First-principles data

Co7 Ta1 in Fm-3m by r2SCAN+rVV10 → electronic DOS in a window of about ±0.4 eV centered on the Fermi energy 0.751 states/eV per atom, spin polarization near the Fermi level -72.52 %, maximum spin magnetic moment on a single atom 2.091 μ_B
Fe1 Pt3 in P4/mmm, niobium at the iron position, 1 of 8 replaced by GGA-PBEsol → electronic DOS in a window of about ±0.4 eV centered on the Fermi energy 0.909 states/eV per atom, spin polarization near the Fermi level -4.23 %, net spin magnetic moment per cell 4.768 μ_B, maximum spin magnetic moment on a single atom 3.330 μ_B
Se8 Sn3 W1 in P-3m1 by rSCAN → electronic DOS in a window of about ±0.4 eV centered on the Fermi energy 0.415 states/eV per atom
La3 Pt1 Rh2 Sn3 in P31m by AM05 → electronic DOS in a window of about ±0.4 eV centered on the Fermi energy 0.534 states/eV per atom
Ag2CuAlSe4 in I-4, Mg substituting for Cu, 1 in 4 by GGA-PBEsol → electronic DOS in a window of about ±0.4 eV centered on the Fermi energy 0.565 states/eV per atom
Au2 In1 Sn3 in P-6m2, neutral gold-site vacancy (next to 2 Au and 6 Sn), 36 atoms per supercell by rMS-RPBEl → electronic DOS in a window of about ±0.4 eV centered on the Fermi energy 0.449 states/eV per atom
Ag1 Ca2 in I4/mmm, gold at the silver position, 1 of 9 replaced by HISS → electronic DOS in a window of about ±0.4 eV centered on the Fermi energy 0.664 states/eV per atom
L12 Pt3Ag, vanadium at the silver position, 1 of 8 replaced by GGA-PBEsol → electronic DOS in a window of about ±0.4 eV centered on the Fermi energy 0.905 states/eV per atom
In4 Pd2 Sc3 in P3, lutetium at the scandium position, 1 of 9 replaced by GGA-PBEsol → electronic DOS in a window of about ±0.4 eV centered on the Fermi energy 0.423 states/eV per atom
Ti2TaMo2 in R-3m, neutral Ti vacancy, 35-atom cell by HSE → electronic DOS in a window of about ±0.4 eV centered on the Fermi energy 0.775 states/eV per atom
B2 CoFe in Pm-3m, Sc substituting for Co, 12.5% Sc by TPSS → electronic DOS in a window of about ±0.4 eV centered on the Fermi energy 0.705 states/eV per atom, spin polarization near the Fermi level -52.96 %, net spin magnetic moment per cell 32.6 μ_B, maximum spin magnetic moment on a single atom 2.628 μ_B
Bi2 In9 Sn1 in P4/mmm by HISS → electronic DOS in a window of about ±0.4 eV centered on the Fermi energy 0.444 states/eV per atom
Cu1 O3 Sr2 in Immm, vanadium at the strontium position, 1 of 10 replaced by GGA-PBEsol (remark: doubtful: the cells may be in different spin or electronic states, so their differences needn't come from the stated change) → electronic DOS in a window of about ±0.4 eV centered on the Fermi energy 0.173 states/eV per atom
L10 PtMn, tungsten at the manganese position, 1 of 16 replaced by GGA-PBEsol (remark: not the ground state) → electronic DOS in a window of about ±0.4 eV centered on the Fermi energy 0.783 states/eV per atom, spin polarization near the Fermi level 10.37 %, net spin magnetic moment per cell 59.08 μ_B, maximum spin magnetic moment on a single atom 3.706 μ_B
LaScGa2 in P4/mmm by vdW-DF → electronic DOS in a window of about ±0.4 eV centered on the Fermi energy 0.663 states/eV per atom
Ag4 As3 Ba2 Sb1 in P-4m2, neutral silver-site vacancy (site 3 of 3), 30 atoms per supercell by HSE12s → electronic DOS in a window of about ±0.4 eV centered on the Fermi energy 0.338 states/eV per atom
B8 AlAs by DFT-LDA → electronic DOS in a window of about ±0.4 eV centered on the Fermi energy 0.238 states/eV per atom
Ga2 Mg2 Pt3 in R-3m, neutral platinum antisite on the magnesium site, 28 atoms per supercell by HSE → electronic DOS in a window of about ±0.4 eV centered on the Fermi energy 0.259 states/eV per atom
C1 N1 Nb1 Zr1 in Pmm2, neutral zirconium-site vacancy (next to 4 C and 2 N), 32 atoms per supercell by GGA-PBEsol → electronic DOS in a window of about ±0.4 eV centered on the Fermi energy 0.326 states/eV per atom
Ir1 Mg3 Y4 in P4/mmm, neutral iridium-site vacancy, 32 atoms per supercell by HSE03 → electronic DOS in a window of about ±0.4 eV centered on the Fermi energy 0.759 states/eV per atom
CaRhCu4 in F-43m by HISS → electronic DOS in a window of about ±0.4 eV centered on the Fermi energy 0.278 states/eV per atom
Hf3 Pb1 in Pm-3m by GGA-PBEsol → electronic DOS in a window of about ±0.4 eV centered on the Fermi energy 1.051 states/eV per atom, arithmetic mean of the Voigt and Reuss shear moduli 43.62 GPa, VRH-averaged elastic modulus E 116.0 GPa, elastic stiffness constant C11 136.7 GPa, elastic stiffness constant C12 101.7 GPa, elastic stiffness constant C44 79.02 GPa
Sc4 Se1 Te4 in C2/m by r²SCAN → electronic DOS in a window of about ±0.4 eV centered on the Fermi energy 0.460 states/eV per atom
Ga4 Mn3 in R-3m, neutral gallium antisite on the manganese site (11-fold site), 28 atoms per supercell by HISS → electronic DOS in a window of about ±0.4 eV centered on the Fermi energy 0.279 states/eV per atom, spin polarization near the Fermi level -17.50 %, net spin magnetic moment per cell 39.31 μ_B, maximum spin magnetic moment on a single atom 3.876 μ_B
Ca3Pt6B2Si in C2/m by r2SCAN+SOC → electronic DOS in a window of about ±0.4 eV centered on the Fermi energy 0.321 states/eV per atom
C1 Cr1 N1 Nb1 in P4/mmm, hydrogen at the nitrogen position, 1 of 8 replaced by GGA-PBEsol → electronic DOS in a window of about ±0.4 eV centered on the Fermi energy 0.395 states/eV per atom, net spin magnetic moment per cell 0.000 μ_B, maximum spin magnetic moment on a single atom 2.140 μ_B
Ge1 In1 Mg2 Sr1 in I4mm by r2SCAN+rVV10 → electronic DOS in a window of about ±0.4 eV centered on the Fermi energy 0.251 states/eV per atom
Cu3SbSe4 in Pmn21, Bi substituting for Se (site 1 of 3), 1 in 16 by HSE → electronic DOS in a window of about ±0.4 eV centered on the Fermi energy 0.245 states/eV per atom
NiAs-type NbS in P63/mmc, tellurium at the sulfur position, 1 of 18 replaced by r²SCAN → electronic DOS in a window of about ±0.4 eV centered on the Fermi energy 0.609 states/eV per atom
Sn7SiC4Ge4 in Cm by DFT-LDA → electronic DOS in a window of about ±0.4 eV centered on the Fermi energy 0.099 states/eV per atom
Al1 As1 Ga1 N1 in P2221 by HSE12s → electronic DOS in a window of about ±0.4 eV centered on the Fermi energy 0.119 states/eV per atom
Hf2N in P-3m1 by r2SCAN+SOC → electronic DOS in a window of about ±0.4 eV centered on the Fermi energy 0.600 states/eV per atom